Calculated properties

Calculations on tetragonal InPt$_4$Y$_2$Ge$_3$ in P$\bar{4}$m2, #115 with DFT (r2SCAN) yield an unscreened plasma energy of the conduction electrons of 4.77 eV, a lowest bulk plasmon energy of 15.27 eV, a plasmonic quality factor −ε$_1$/ε$_2$ at 633 nm of 0.12, an opaque-surface solar absorptance α$_{sol}$ of 44 %, a luminous transmittance T$_{lum}$ for a 10 nm thin film of 36 % and an energy width ΔE of the hyperbolic window of 0.00 eV.